DFT results

crystal & symmetry & method & net magnetic moment [μB/atom] \\
\hline
Fe$_{5}$CrP$_{6}$O$_{24}$ & C2/m, No. 12 & r2SCAN+U & 0.06 \\